Simulation summary

Within DD-RSH-CAM, Bi on Mg's site in rutile MgF2 in P42/mnm (remark: spin-orbit coupling matters here, and is left out; an unsure finite-size correction; the host's gap may be too wide) is found to have a trap level E_t − E_v (4-/5-) of 13.63 eV and a trap depth E_c − E_t (4-/5-) of 0.58 eV.